First-principles data

LAK + Landauer transport gives the (20-23) twin boundary in WC-type MoP (remark: the same calculation in r2SCAN missed its lab check on pure metals' clean boundaries) a specific resistance of 2.16 fΩ m², an electron reflection coefficient R (mean) of 60.0 % and a Landauer conductance per unit area of 0.2783 ×10¹⁵ S/m². PBEsol + Landauer transport predicts that the Σ65 (11 3 0)[001] symmetric tilt grain boundary in bcc Mo (remark: the same calculation in r2SCAN missed its lab check) has a specific resistance of 0.585 fΩ m², an electron reflection coefficient R (mean) of 42.6 % and a Landauer conductance per unit area of 0.7283 ×10¹⁵ S/m². LAK + Landauer transport predicts that the Σ61 (650)[001] symmetric tilt grain boundary in fcc Ir (remark: the same calculation in r2SCAN missed its lab check) has a specific resistance of 0.255 fΩ m², an electron reflection coefficient R (mean) of 33.7 % and a Landauer conductance per unit area of 1.321 ×10¹⁵ S/m². PBEsol + SOC + Landauer transport gives the Ir2Si-terminated MnP-type IrSi(101) / 7 atomic planes of N-terminated rock-salt TiN(111) / Ir2Si-terminated MnP-type IrSi(101) junction (bottom/middle/top, surface cell ratio 4:14:4, ε_max = 1.5%, in-plane rotation of close-packed rows between adjacent crystals 9° (lower interface), 9° (upper interface), leads co-oriented) (remark: the same calculation in r2SCAN missed its lab check on sharp joins of pure metals; an idealized interface; may not be converged) a specific resistance of 10.2 fΩ m², an electron reflection coefficient R (mean) of 71.7 % and a Landauer conductance per unit area of 0.07051 ×10¹⁵ S/m². r²SCAN + Landauer transport gives the Rh-rich antiphase boundary on (1 1 1) with displacement vector 1/2[1 -1 1] in CsCl-type RhAl (remark: this method missed its lab check on pure metals' clean boundaries; may not be converged) a specific resistance of 1.43 fΩ m², an electron reflection coefficient R (mean) of 37.5 % and a Landauer conductance per unit area of 0.2628 ×10¹⁵ S/m². PBEsol + Landauer transport predicts that bcc-Ta ATGB Σ3 (110)/(114) (tilt axis [1-10]) (remark: the same calculation in r2SCAN missed its lab check; may depend on the cell's size) has a specific resistance of 1.12 fΩ m², a mean electron reflection probability for incidence from the (110) grain of 66.2 %, a mean electron reflection probability for incidence from the (114) grain of 67.2 % and a Landauer conductance per unit area of 0.5935 ×10¹⁵ S/m². LAK + Landauer transport predicts that the L12 Al3Sc(111) / 4 atomic planes of bcc W(110) / L12 Al3Sc(111) junction (listed from the bottom up, matched at 3:12:3 surface cells, strained by up to 2.6%, close-packed rows parallel, the two leads aligned) (remark: the same calculation in r2SCAN missed its lab check on sharp joins of pure metals; an idealized interface) has a specific resistance of 4.79 fΩ m², an electron reflection coefficient R (mean) of 72.5 % and a Landauer conductance per unit area of 0.1514 ×10¹⁵ S/m². r²SCAN + Landauer transport gives the CsCl-type IrAl(110)–O–CsCl-type IrAl(110) junction with 3.2 O atoms per nm² (stacking from bottom to top, close-packed rows parallel) (remark: this method missed its lab check on sharp joins of pure metals; an idealized interface) a specific resistance of 4.91 fΩ m², an electron reflection coefficient R (mean) of 60.2 % and a Landauer conductance per unit area of 0.1225 ×10¹⁵ S/m². PBEsol + Landauer transport predicts that the bcc W(110) / one sheet of 2H-TaS2 / bcc W(110) junction (bottom to top, 11:8:11 surface-cell match, max strain 2%, close-packed rows of each layer rotated 11° then 11° from the layer below, zigzag rows for the sheet) (remark: the same calculation in r2SCAN missed its lab check on sharp joins of pure metals; an idealized interface) has a specific resistance of 6.75 fΩ m², an electron reflection coefficient R (mean) of 86.0 % and a Landauer conductance per unit area of 0.1273 ×10¹⁵ S/m². PBEsol + Landauer transport gives Ti substituting for Si at the asymmetric 82° grain boundary (-1 3 -2)/(-1 0 1) in C54 TiSi2 (lowest arrangement found, 2.48 antisite atoms per nm², with a the shortest axis and c the longest) (remark: the same calculation in r2SCAN missed its lab check on pure metals' clean boundaries) a specific resistance of 1.94 fΩ m², a mean electron reflection probability for incidence from the (-1 3 -2) grain of 54.7 %, a mean electron reflection probability for incidence from the (-1 0 1) grain of 55.8 % and a Landauer conductance per unit area of 0.2848 ×10¹⁵ S/m². PBEsol + Landauer transport gives the asymmetric 22.6° grain boundary (13 -11 3)/(7 13 -9) (Σ13) in fluorite CoSi2 (remark: the same calculation in r2SCAN missed its lab check on pure metals' clean boundaries; may not be converged) a specific resistance of 1.88 fΩ m², a mean electron reflection probability for incidence from the (13 -11 3) grain of 60.2 %, a mean electron reflection probability for incidence from the (7 13 -9) grain of 60.8 % and a Landauer conductance per unit area of 0.3220 ×10¹⁵ S/m². r²SCAN + Landauer transport gives the asymmetric 42° grain boundary (5 -1 2)/(2 -1 -1) in MnP-type RhSi (remark: this method missed its lab check on pure metals' clean boundaries; a lower structure may exist; may not be converged; sensitive to the cell, as the crystal has few channels) a specific resistance of 7.70 fΩ m², a mean electron reflection probability for incidence from the (5 -1 2) grain of 58.0 %, a mean electron reflection probability for incidence from the (2 -1 -1) grain of 68.2 % and a Landauer conductance per unit area of 0.08198 ×10¹⁵ S/m². PBEsol + Landauer transport predicts that the Σ13 (111) twist grain boundary in fcc Al (remark: the same calculation in r2SCAN missed its lab check) has a specific resistance of 0.245 fΩ m², an electron reflection coefficient R (mean) of 26.5 % and a Landauer conductance per unit area of 1.083 ×10¹⁵ S/m². r²SCAN + Landauer transport predicts that the (30-34)[1-210] symmetric tilt grain boundary of hcp Ti (remark: this method missed its lab check) has a specific resistance of 2.61 fΩ m², an electron reflection coefficient R (mean) of 62.2 % and a Landauer conductance per unit area of 0.2383 ×10¹⁵ S/m². LAK + Landauer transport gives the Cu(111)/WSi2(110) heterointerface (fcc Cu, C11b WSi2) (stacking listed from the bottom, 3:1 coincidence supercell, up to 1.9% strain, close-packed rows aligned) (remark: the same calculation in r2SCAN missed its lab check on sharp joins of pure metals; an idealized interface; sensitive to the cell, as the crystal has few channels) a specific resistance of 11.8 fΩ m², a R̄ (incident from bottom Cu) of 94.4 %, a R̄ (incident from the upper WSi2) of 52.2 % and a Landauer conductance per unit area of 0.06196 ×10¹⁵ S/m². LAK + Landauer transport gives 7 atomic layers of Ta-terminated rocksalt TaN(111) between CsCl-type RhAl(110) leads (bottom/middle/top, surface cell ratio 8:12:8, ε_max = 2.9%, in-plane rotation of close-packed rows between adjacent crystals 7° (lower interface), 7° (upper interface)) (remark: the same calculation in r2SCAN missed its lab check on sharp joins of pure metals; an idealized interface; a layer is distorted or partly rebuilt) a specific resistance of 11.5 fΩ m², an electron reflection coefficient R (mean) of 81.6 % and a Landauer conductance per unit area of 0.07098 ×10¹⁵ S/m². PBEsol + Landauer transport predicts that the Σ43 (761)[-111] symmetric tilt grain boundary in bcc W (remark: the same calculation in r2SCAN missed its lab check) has a specific resistance of 0.949 fΩ m², an electron reflection coefficient R (mean) of 46.0 % and a Landauer conductance per unit area of 0.4843 ×10¹⁵ S/m². r²SCAN + Landauer transport gives the Al-rich antiphase boundary on (1 0 0) with displacement vector 1/2[1 -1 0] in L12 Al3Sc (remark: this method missed its lab check on pure metals' clean boundaries) a specific resistance of 1.39 fΩ m², an electron reflection coefficient R (mean) of 44.7 % and a Landauer conductance per unit area of 0.3214 ×10¹⁵ S/m². PBEsol + SOC + Landauer transport gives the Σ21 (4-21)[11-2] symmetric tilt grain boundary in fcc Au (remark: the same calculation in r2SCAN missed its lab check) a specific resistance of 0.292 fΩ m², an electron reflection coefficient R (mean) of 20.5 % and a Landauer conductance per unit area of 0.7020 ×10¹⁵ S/m². LDA + Landauer transport gives the fcc Cu(111) / 4 atomic planes of CsCl-type RuAl(110) / fcc Cu(111) junction (stacked bottom to top, 18:8:18 surface unit cells, max. strain 1.6%, parallel close-packed directions, aligned electrodes) (remark: the same calculation in r2SCAN missed its lab check on sharp joins of pure metals; an idealized interface; its magnetic state is unsure) a specific resistance of 1.71 fΩ m², an electron reflection coefficient R (mean) of 65.6 % and a Landauer conductance per unit area of 0.3845 ×10¹⁵ S/m². LAK + Landauer transport gives the fcc Rh(111) / 4 atomic planes of CsCl-type RuAl(110) / fcc Rh(111) junction (stacked bottom to top, 10:5:10 surface unit cells, max. strain 3.2%, parallel close-packed directions, aligned electrodes) (remark: the same calculation in r2SCAN missed its lab check on sharp joins of pure metals; an idealized interface) a specific resistance of 1.96 fΩ m², an electron reflection coefficient R (mean) of 81.4 % and a Landauer conductance per unit area of 0.4161 ×10¹⁵ S/m². r²SCAN + Landauer transport predicts that the hcp Ru(0001) / Ca-terminated CrB-type CaSi(010) junction (stacking listed from the bottom, 6:2 coincidence supercell, up to 2% strain, close-packed rows aligned) (remark: this method missed its lab check on sharp joins of pure metals; an idealized interface; may not be converged; sensitive to the cell, as the crystal has few channels; a lower structure may exist) has a specific resistance of 11.5 fΩ m², a R̄ (incident from bottom Ru) of 96.3 %, a R̄ (incident from the upper CaSi) of 51.3 % and a Landauer conductance per unit area of 0.06440 ×10¹⁵ S/m². r²SCAN + Landauer transport gives the hcp Ru(0001) / 12.3 B atoms per nm² / hcp Ru(0001) junction (listed from the bottom up, close-packed rows parallel) (remark: this method missed its lab check on sharp joins of pure metals; an idealized interface) a specific resistance of 0.625 fΩ m², an electron reflection coefficient R (mean) of 51.5 % and a Landauer conductance per unit area of 0.8236 ×10¹⁵ S/m². LAK + Landauer transport gives the CsCl-type IrAl(110) / 4 atomic planes of bcc Ta(110) / CsCl-type IrAl(110) junction (bottom/middle/top, surface cell ratio 4:6:4, ε_max = 3.1%, in-plane rotation of close-packed rows between adjacent crystals 16° (lower interface), 16° (upper interface)) (remark: the same calculation in r2SCAN missed its lab check on sharp joins of pure metals; an idealized interface) a specific resistance of 17.4 fΩ m², an electron reflection coefficient R (mean) of 83.6 % and a Landauer conductance per unit area of 0.04815 ×10¹⁵ S/m². r²SCAN + Landauer transport gives the W(110)/W2N/W(110) heterostructure with bcc W and a melt-and-quench W2N layer of about 10 Å (mean of 3 small-cell samples, bottom→top, close-packed rows parallel) (remark: this method missed its lab check on sharp joins of pure metals; a learned potential made the glass; the film has reacted with the leads) a specific resistance of 3.70 fΩ m². PBEsol + Landauer transport gives the hcp Ru(0001) / 7 atomic planes of Ti-terminated rock-salt TiN(111) / hcp Ru(0001) junction (listed from the bottom up, matched at 9:7:9 surface cells, strained by up to 1.6%, each crystal's close-packed rows turned from the last one's by 19° then 19°) (remark: the same calculation in r2SCAN missed its lab check on sharp joins of pure metals; an idealized interface) a specific resistance of 2.05 fΩ m², an electron reflection coefficient R (mean) of 77.7 % and a Landauer conductance per unit area of 0.3796 ×10¹⁵ S/m². r²SCAN + Landauer transport predicts that the antiphase boundary on (0 0 1) with displacement vector 1/2[1 -1 0] in L12 Al3Lu (remark: this method missed its lab check on pure metals' clean boundaries) has a specific resistance of 1.88 fΩ m², an electron reflection coefficient R (mean) of 52.0 % and a Landauer conductance per unit area of 0.2764 ×10¹⁵ S/m². PBEsol + Landauer transport predicts that the Σ21 (4-21)[11-2] symmetric tilt grain boundary in fcc Ag (remark: the same calculation in r2SCAN missed its lab check) has a specific resistance of 0.113 fΩ m², an electron reflection coefficient R (mean) of 9.02 % and a Landauer conductance per unit area of 0.7999 ×10¹⁵ S/m². LAK + Landauer transport predicts that the (31-44) boundary between twin-related grains of close-packed hexagonal Zr (remark: the same calculation in r2SCAN missed its lab check; a lower structure may exist; may depend on the cell's size) has a specific resistance of 2.89 fΩ m², an electron reflection coefficient R (mean) of 58.9 % and a Landauer conductance per unit area of 0.2039 ×10¹⁵ S/m². r²SCAN + Landauer transport predicts that the (31-42) twin boundary in WC-type TaN (remark: this method missed its lab check on pure metals' clean boundaries; a lower structure may exist; sensitive to the cell, as the crystal has few channels) has a specific resistance of 115 fΩ m², an electron reflection coefficient R (mean) of 79.1 % and a Landauer conductance per unit area of 0.006900 ×10¹⁵ S/m². PBEsol + SOC + Landauer transport gives the bcc Mo(110) / 4 atomic planes of hcp Ti(0001) / bcc W(110) junction (bottom-up, matched 15:14:15 in-plane cells, ≤ 1.2% lattice strain, aligned close-packed directions) (remark: the same calculation in r2SCAN missed its lab check on sharp joins of pure metals; an idealized interface) a specific resistance of 3.17 fΩ m², a R̄ (incident from bottom Mo) of 80.0 %, an average reflection probability R for electrons incident from the upper W side of 68.7 % and a Landauer conductance per unit area of 0.2349 ×10¹⁵ S/m². LAK + Landauer transport gives the fcc Rh(111) / 2 atomic planes of bcc W(110) / fcc Rh(111) junction (listed from the bottom up, matched at 6:5:6 surface cells, strained by up to 2.6%, each crystal's close-packed rows turned from the last one's by 19° then 19°, the two leads aligned) (remark: the same calculation in r2SCAN missed its lab check on sharp joins of pure metals; an idealized interface) a specific resistance of 1.45 fΩ m², an electron reflection coefficient R (mean) of 76.6 % and a Landauer conductance per unit area of 0.5277 ×10¹⁵ S/m².